Simulation summary

[r2SCAN ΔSCF on r2SCAN+rVV10 geometries] Ru(0001), with a quarter layer of O in hcp hollows (2×2), C atom (bonded to O and Cr; one of 3 alike) of intact adsorbed Cr(CO)6, coverage 0.99 per nm² (remark: not checked against measurements; at best metastable, as a reacted form is lower): C 1s BE shift (adsorbate-free surface WF added, ref. C bound to O and Cr in Cr(CO)6 gas) = -2.11 eV, initial-state part of the C 1s shift (relative to C bonded to O and Cr in gaseous Cr(CO)6, after adding the adsorbate-free surface's work function) = 0.40 eV, final-state (screening) part of the C 1s shift (relative to C bonded to O and Cr in gaseous Cr(CO)6, after adding the adsorbate-free surface's work function) = -2.51 eV
[HSE06 ΔSCF] SiO2 on a 4H-SiC(11-20) substrate, C atom (bonded to 3 Si at 1.78 to 1.79 Å; 2.1 Å from the defect's centre; 3.5 Å into the 4H-SiC from the interface) at a Si vacancy (charge -3; spin moment 1 μB; 5.3 Å into the 4H-SiC from the interface) in a stack (remark: atoms' shifts narrowly missed their lab check; one small model of the interface; the mean of any spin-split line): shift in the carbon 1s core-electron binding energy from its mean inside the pristine 4H-SiC = -3.01 eV
[r2SCAN ΔSCF on r2SCAN+rVV10 geometries] α-cristobalite SiO2(101) with 4.9 OCH3 per nm², C atom (in C2H6N; bonded to 3 H and N; one of 2 alike) of reacted SiMe3(NMe2) (split into C3H9Si (on O) and C3H9N (with CH3 from the slab, with no bond to the surface)), coverage 0.61 per nm² (remark: not checked against measurements; other products may be lower): ΔBE(C 1s) vs. C bonded to 3 H and 1 N in Me3SiNMe2(g) = -1.02 eV, initial-state C 1s CLS (ref.: C bonded to 3 H and N in gas-phase DMATMS) = -0.28 eV, C 1s final-state shift relative to C bonded to 3 H and N in gas-phase DMATMS = -0.74 eV
[r2SCAN ΔSCF on r2SCAN+rVV10 geometries] pristine (0001) facet of β-phase Si3N4, C atom (bonded to H, 2 C and Hf) of intact adsorbed HfCp(NMe2)3, surface coverage 0.67 nm⁻² (remark: not checked against measurements; the surface is metastable, as it has a lower form; partly dissociated, with a bond stretched by over 18%; at best metastable, as a reacted form is lower; less sure, as electrons probably drifted into a level that the hole pulls down): C 1s core-level shift with respect to C bound to H, 2 C and Hf in gas-phase CpHf(NMe2)3 = -0.19 eV, screening contribution to the C 1s CLS vs. C bonded to H, 2 C and Hf in gas-phase CpHf(NMe2)3 = -1.26 eV
[r2SCAN ΔSCF on r2SCAN+rVV10 geometries] bare monoclinic ZrO2(001), C atom (in C2H5S; bonded to 3 H and C) of reacted EtSH (split into C2H5S (on Zr) and H (on O)), coverage 0.93 per nm² (remark: not checked against measurements; the surface is metastable, as it has a lower form; other products may be lower): C 1s XPS chemical shift from C bound to 3 H and one C in gas-phase CH3CH2SH = -0.96 eV, initial-state part of the C 1s shift (relative to C bonded to 3 H and C in gaseous EtSH) = 0.19 eV, final-state (screening) part of the C 1s shift (relative to C bonded to 3 H and C in gaseous EtSH) = -1.15 eV
[RPBE ΔSCF on r2SCAN+rVV10 geometries] Mo(110), with half a layer of O in threefold hollows (2×1), C atom (bonded to H, 2 C and Ru; one of 6 alike) of intact adsorbed (benzene)(1,3-cyclohexadiene)ruthenium, coverage 0.89 per nm² (remark: not checked against measurements; partly dissociated, with a bond stretched by over 18%; at best metastable, as a reacted form is lower): core-level C 1s binding-energy shift (relative to C bonded to H, 2 C and Ru in gaseous Ru(C6H6)(chd), a weighted mean over 10 such atoms, after adding the adsorbate-free surface's work function) = -0.49 eV
[PBEsol ΔSCF on r2SCAN+rVV10 geometries] hydroxyl-terminated α-Al2O3(0001) at a bridging OH coverage of 15.3 nm⁻², C atom (in C2H5Ga; bonded to 2 H, C and Ga) of the adsorbed product of the step O-H* + O-GaEt2* → (O)2GaEt* + C2H6 (earlier: GaEt3 binds at O-H and loses Et as C2H6), surface coverage 0.73 nm⁻² (remark: not checked against measurements; the product may have lower forms): ΔBE(C 1s) relative to C bonded to 2 H, C and Ga in gaseous GaEt3 = -1.12 eV
[RPBE ΔSCF on r2SCAN+rVV10 geometries] uncovered (111) face of nickel, C atom (in C2H5Zn; bonded to 2 H, C and Zn) of the adsorbed product of the step ZnEt2 → ZnEt* + Et*, surface coverage 1.20 nm⁻² (remark: not checked against measurements; the product may have lower forms): core-level C 1s binding-energy shift (relative to C bonded to 2 H, C and Zn in gaseous ZnEt2, after adding the adsorbate-free surface's work function) = -1.29 eV
[r2SCAN ΔSCF on r2SCAN+rVV10 geometries] bare Ir(111), C atom (bonded to H and 2 C; one of 2 alike) of intact adsorbed (1,5-cyclooctadiene)(ethylcyclopentadienyl)iridium, coverage 0.63 per nm² (remark: not checked against measurements; partly dissociated, with a bond stretched by over 18%; a charge-transfer final state, so the main line may lie higher): core-level C 1s binding-energy shift (relative to C bonded to H, 2 C and Ir in gaseous Ir(EtCp)(cod), a mean over 2 such atoms, after adding the adsorbate-free surface's work function) = -0.94 eV, final-state (screening) part of the C 1s shift (relative to C bonded to H, 2 C and Ir in gaseous Ir(EtCp)(cod), a mean over 2 such atoms, after adding the adsorbate-free surface's work function) = -1.93 eV
[r2SCAN ΔSCF on r2SCAN+rVV10 geometries] bare wurtzite ZnO(10-10), C atom (in C9H17N2Zr; bonded to H, 2 C and Zr; one of 5 alike) of the adsorbed product of the step ZrCp(NMe2)3 → Zr(C5H5)(NMe2)2* + NMe2*, coverage 0.75 per nm² (remark: not checked against measurements; the product may have lower forms): ΔBE(C 1s) vs. gas-phase ZrCp(NMe2)3 C bonded to H, 2 C and Zr = 0.61 eV, initial-state part of the C 1s shift (relative to C bonded to H, 2 C and Zr in gaseous ZrCp(NMe2)3) = 1.56 eV, final-state (screening) part of the C 1s shift (relative to C bonded to H, 2 C and Zr in gaseous ZrCp(NMe2)3) = -0.95 eV
[r2SCAN ΔSCF on r2SCAN+rVV10 geometries] clean Ge(100)-p(2×2) with buckled dimers, C atom (bonded to O, and to Ge of the surface) of intact adsorbed CO, surface coverage 0.78 nm⁻² (remark: not checked against measurements; less sure, as electrons probably drifted into a level that the hole pulls down): chemical shift ΔEb of the carbon 1s binding energy relative to carbon bonded to oxygen in CO vapour = -4.83 eV, final-state term of ΔBE(C 1s) vs. gas-phase CO (reference C bonded to O) = -6.31 eV
[HSE06 ΔSCF on r2SCAN+rVV10 geometries] clean GaAs(110) slab, C atom (bonded to H and 2 C) of intact adsorbed hexafluoroacetylacetone (enol), surface coverage 0.74 nm⁻² (remark: not checked against measurements): C 1s binding energy shift vs. C bound to H and 2 C in gaseous hexafluoroacetylacetone = -2.81 eV
[r2SCAN ΔSCF on r2SCAN+rVV10 geometries] clean TiN(100) slab, C atom (bonded to H and 2 C; one of 5 alike) of intact adsorbed PhSH, surface coverage 0.86 nm⁻² (remark: not checked against measurements): core-level C 1s binding-energy shift (relative to C bonded to H and 2 C in gaseous PhSH, a mean over 5 such atoms, after adding the adsorbate-free surface's work function) = -2.52 eV, initial-state part of the C 1s shift (relative to C bonded to H and 2 C in gaseous PhSH, a mean over 5 such atoms, after adding the adsorbate-free surface's work function) = 0.53 eV, final-state (screening) part of the C 1s shift (relative to C bonded to H and 2 C in gaseous PhSH, a mean over 5 such atoms, after adding the adsorbate-free surface's work function) = -3.05 eV
[PBEsol ΔSCF on r2SCAN+rVV10 geometries] amorphous InGaZnO4 surface at a coverage of 6.9 OH per nm², C atom (bonded to 3 H and C; one of 6 alike) of intact adsorbed SiH2(NHtBu)2, surface coverage 0.43 nm⁻² (remark: not checked against measurements; one small patch, and a learned potential made the glass; the surface is metastable, as it has a lower form; a bond of the surface opens): core-level C 1s binding-energy shift (relative to C bonded to 3 H and C in gaseous SiH2(NHtBu)2) = -0.48 eV
[r2SCAN ΔSCF on r2SCAN+rVV10 geometries] OH-terminated anatase TiO2(001) (4.7 terminal OH nm⁻²), C atom (bonded to 3 H and Si; one of 3 alike) of intact adsorbed trimethyl(pyrrolidino)silane, surface coverage 0.78 nm⁻² (remark: not checked against measurements; the real surface's full reconstruction is left out; at best metastable, as a reacted form is lower): core-level C 1s binding-energy shift (relative to C bonded to 3 H and Si in gaseous SiMe3(NC4H8)) = -0.20 eV, initial-state part of the C 1s shift (relative to C bonded to 3 H and Si in gaseous SiMe3(NC4H8)) = 0.95 eV, final-state (screening) part of the C 1s shift (relative to C bonded to 3 H and Si in gaseous SiMe3(NC4H8)) = -1.15 eV
[PBEsol ΔSCF on r2SCAN+rVV10 geometries] bare monoclinic HfO2(-111), C atom (in C4H10N; bonded to 3 H and C; one of 2 alike) of the adsorbed product of the step SiH2(NEt2)2 → SiH2(NEt2)* + NEt2*, coverage 0.76 per nm² (remark: not checked against measurements; the product may have lower forms): C 1s core-level shift (CLS) relative to C bonded to 3 H and C in gas-phase SiH2(NEt2)2 = -0.74 eV